amorphous In-Ga-Zn oxide (In:Ga:Zn = 10:1:1), O atom (bonded to 4 In; 2.66 Å from the defect) at an O vacancy with one H 2.6 Å away (charge -1; as H on metal; the missing O was bonded to 3 In; the metals nearest to the vacant site are In at 1.9 Å, In at 2.2 Å, In at 2.3 Å, In at 2.9 Å and Zn at 3.2 Å) by r2SCAN meta-GGA (remark: such values missed their lab check; a learned potential made the glass; it may ionize in a larger cell; metals trap two of the electrons, and in HSE06 such forms are almost never as stable as charge +1) → ¹⁷O NMR quadrupolar coupling parameter C_Q 3.85 MHz, electric-field-gradient (EFG) asymmetry η 0.35
amorphous In-Ga oxide (In:Ga = 2:1), O atom (bonded to 2 In and 1 Ga; 3.19 Å from the defect) at an O vacancy (charge 0; the missing O was bonded to 1 In and 2 Ga; nearest metals In at 1.8 Å, Ga at 1.8 Å, Ga at 2.7 Å, Ga at 3.0 Å and In at 3.6 Å) by HSE06 on r2SCAN geometries (remark: such values missed their lab check; a learned potential made the glass; the structure isn't a minimum in HSE06; it may ionize in a larger cell; the sign means little, as η is near 1) → ¹⁷O NMR quadrupolar coupling parameter C_Q 5.07 MHz
amorphous Ga-Zn oxide (Ga:Zn = 2:1), O atom (bonded to 1 Ga and 3 Zn at 1.90 to 2.03 Å), defect-free, quenched sample 6 by LAK on r2SCAN geometries (remark: such values missed their lab check; a learned potential made the glass) → ¹⁷O NMR quadrupolar coupling parameter C_Q -3.03 MHz
amorphous In-Ga-Zn oxide (In:Ga:Zn = 2:3:1), O atom (bonded to 2 Ga and 1 Zn; 3.76 Å from the defect) at interstitial H (charge -1; as a hydroxyl; nearest metals Zn at 2.3 Å, Zn at 2.4 Å, In at 2.6 Å, Ga at 2.6 Å and Ga at 2.7 Å) by r2SCAN meta-GGA (remark: such values missed their lab check; a learned potential made the glass; metals trap two of the electrons, and in HSE06 such forms are almost never as stable as charge +1; includes a lasting rearrangement of the glass; the sign means little, as η is near 1) → ¹⁷O NMR quadrupolar coupling parameter C_Q 6.12 MHz, electric-field-gradient (EFG) asymmetry η 0.90
amorphous Ga-Zn-O with Ga:Zn = 1:5, O atom (bonded to 4 Zn; 3.15 Å from the defect) at an O vacancy (charge +2; the missing O was bonded to 1 Ga and 2 Zn; nearest metals Zn at 2.2 Å, Zn at 2.3 Å, Ga at 2.7 Å, Ga at 3.1 Å and Zn at 3.3 Å) by r2SCAN meta-GGA (remark: such values missed their lab check; a learned potential made the glass; includes a lasting rearrangement of the glass) → ¹⁷O NMR quadrupolar coupling parameter C_Q -2.08 MHz, electric-field-gradient (EFG) asymmetry η 0.56
amorphous In-Zn-O with In:Zn = 5:1, O atom (bonded to 4 In at 2.08 to 2.53 Å), sample 6, generated by quenching, no defect introduced by r2SCAN with semicore states (remark: such values missed their lab check; a learned potential made the glass) → ¹⁷O NMR quadrupolar coupling parameter C_Q 3.18 MHz
amorphous Ga-Zn-O with Ga:Zn = 1:2, O atom (bonded to 1 Ga and 2 Zn; to 2 Ga and 2 Zn without the defect; 3.14 Å from the defect) at interstitial H (charge -1; as a hydroxyl; nearest metals Zn at 2.4 Å, Zn at 2.5 Å, Zn at 2.6 Å, Zn at 2.6 Å and Ga at 3.2 Å) by HSE06 on r2SCAN geometries (remark: such values missed their lab check; a learned potential made the glass; metals trap two of the electrons, and in HSE06 such forms are almost never as stable as charge +1; includes a lasting rearrangement of the glass) → ¹⁷O NMR quadrupolar coupling parameter C_Q 4.64 MHz
amorphous In-Zn-O with In:Zn = 1:2, O atom (bonded to 4 In; 2.67 Å from the defect) at an O vacancy (charge +2; the missing O was bonded to 2 In and 2 Zn; nearest metals Zn at 2.1 Å, Zn at 2.3 Å, In at 2.4 Å, In at 2.4 Å and Zn at 2.8 Å) by LAK on r2SCAN geometries (remark: such values missed their lab check; a learned potential made the glass; includes a lasting rearrangement of the glass) → ¹⁷O NMR quadrupolar coupling parameter C_Q 1.50 MHz
amorphous In-Ga-O with In:Ga = 1:2, O atom (bonded to 2 Ga; 3.53 Å from the defect) at an O vacancy holding one H (charge +1; as H on metal; the missing O was bonded to 2 In and 1 Ga; nearest metals Ga at 1.7 Å, In at 2.1 Å, In at 2.3 Å, Ga at 3.4 Å and Ga at 3.5 Å) by r2SCAN meta-GGA (remark: such values missed their lab check; a learned potential made the glass; the sign means little, as η is near 1) → ¹⁷O NMR quadrupolar coupling parameter C_Q -5.06 MHz, electric-field-gradient (EFG) asymmetry η 0.95
amorphous In-Ga-Zn oxide (In:Ga:Zn = 1:4:1), O atom (of a hydroxyl; neighbours Ga at 1.97 Å (which has 5 O), Ga at 2.08 Å (5 O), Ga at 2.11 Å (5 O); H at 0.990 Å; 0.99 Å from the defect) at interstitial H (charge -1; as a hydroxyl; nearest metals Ga at 2.3 Å, Ga at 2.5 Å, Ga at 2.5 Å, Ga at 2.6 Å and Ga at 2.7 Å) by r2SCAN meta-GGA (remark: such values missed their lab check; a learned potential made the glass; it may ionize in a larger cell; metals trap two of the electrons, and in HSE06 such forms are almost never as stable as charge +1) → ¹⁷O NMR quadrupolar coupling parameter C_Q -4.29 MHz, electric-field-gradient (EFG) asymmetry η 0.87
In-Ga-Zn oxide (amorphous, 3:2:1 metal atomic ratio), O atom (bonded to 2 Ga and 1 Zn; 3.28 Å from the defect) at an O vacancy holding one H (charge -1; as H on metal; the missing O was bonded to 1 In, 2 Ga and 1 Zn; nearest metals Ga at 1.8 Å, In at 1.9 Å, Ga at 2.3 Å, Zn at 2.3 Å and Ga at 3.5 Å) by r2SCAN meta-GGA (remark: such values missed their lab check; a learned potential made the glass; metals trap two of the electrons, and in HSE06 such forms are almost never as stable as charge +1) → ¹⁷O NMR quadrupolar coupling parameter C_Q 3.53 MHz, electric-field-gradient (EFG) asymmetry η 0.54
amorphous In-Ga-O with In:Ga = 3:1, O atom (bonded to 3 In and 1 Ga; 2.98 Å from the defect) at an O vacancy holding one H (charge -1; as H on metal; the missing O was bonded to 2 In and 2 Ga; nearest metals Ga at 1.8 Å, In at 2.3 Å, In at 2.6 Å, Ga at 3.4 Å and Ga at 3.5 Å) by r2SCAN meta-GGA (remark: such values missed their lab check; a learned potential made the glass; the structure isn't a minimum in HSE06; it may ionize in a larger cell; metals trap two of the electrons, and in HSE06 such forms are almost never as stable as charge +1; includes a lasting rearrangement of the glass) → ¹⁷O NMR quadrupolar coupling parameter C_Q -3.22 MHz, electric-field-gradient (EFG) asymmetry η 0.83
amorphous In-Ga-O with In:Ga = 1:5, O atom (bonded to 3 Ga; 2.52 Å from the defect) at an O vacancy holding one H (charge -1; as H on metal; the missing O was bonded to 1 In and 2 Ga; nearest metals Ga at 1.3 Å, Ga at 1.8 Å, In at 2.4 Å, Ga at 3.1 Å and Ga at 3.6 Å) by HSE06 on r2SCAN geometries (remark: such values missed their lab check; a learned potential made the glass; the structure isn't a minimum in HSE06; it may ionize in a larger cell; metals trap two of the electrons, and in HSE06 such forms are almost never as stable as charge +1) → ¹⁷O NMR quadrupolar coupling parameter C_Q 4.45 MHz